Simulation summary

Within GGA-PBEsol, CsCl-type CaHg in Pm-3m, #221 is found to have a density of 7.77 g/cm³ and a states at Fermi level of 0.57 per eV per atom.
NaLi2H3 in P-3m1 was studied in r²SCANh, where its magnetic moment equals 0.00 μB/atom.
LiBa2AgAs2 in P-6m2, #187 was studied in GGA-PBE, where its formation energy equals -0.91 eV/atom.
Within r²SCAN, Zn2(SO4)S in P21, #4 is found to have a magnetic moment of 0.00 μB/atom.